## wurtzite AlN:Mg,Hf (12.5 cation% Mg, 12.5 cation% Hf, substituted only in every second basal plane), σ = 0, Al₃₆Mg₆Hf₆N₄₈ supercell
HSE06 results
piezoelectrically stiffened longitudinal sound velocity along the c axis: 8.50 km s⁻¹

## free pair of neutral chromium and rhodium atoms, lowest-lying state found, unrestricted orbitals
scalar-relativistic r²SCAN results
number of spin-up minus spin-down electrons with the atoms 1.2 Å apart: 3
number of spin-up minus spin-down electrons with the atoms 1.3 Å apart: 3
number of spin-up minus spin-down electrons with the atoms 1.4 Å apart: 3
number of spin-up minus spin-down electrons with the atoms 1.5 Å apart: 3
number of spin-up minus spin-down electrons with the atoms 1.6 Å apart: 3

## amorphous HfO₂ surface with an OH density of 6.7 nm⁻², full inhibitor layer of HCOOH (bound by HCOOH + OH* → CHO2* + H2O), surface cell area 1.19 nm², 6.7 molecules nm⁻²
ωB97M-V//r²SCAN+rVV10 results
remark: r2SCAN+rVV10 missed its lab check on layers' densities and losses; one patch of a glass that a learned potential made
mean reaction energy, ΔE_rxn, per molecule: -0.38 eV
reaction energy for returning the most weakly bound molecule to the layer: 0.13 eV

## cation-terminated In₀.₅Ga₀.₅As(001)/Al₂O₃ heterostructure, Al atom (bonded to 4 O at 1.85 to 1.92 Å; 2.0 Å from the defect's centre; 4.6 Å into the amorphous Al2O3 from the interface) at an O vacancy (charge 0; 4.5 Å into the amorphous Al2O3 from the interface) in a stack
PBEsol ΔSCF on HSE06 geometries results
remark: atoms' shifts narrowly missed their lab check; one small model of the interface; the alloy is an ordered stand-in; the frozen core made Al's shifts 12% off in test molecules
Al 2p chemical shift from the average binding energy in the bulk-like region of the amorphous Al₂O₃ in the absence of the defect: -0.21 eV
aluminum 2p chemical shift excluding final-state screening, referred to the average photoemission line inside the amorphous Al₂O₃ film without the defect: 0.52 eV
Al 2p CLS, screening part (ref. mean line inside defect-free a-Al₂O₃): -0.73 eV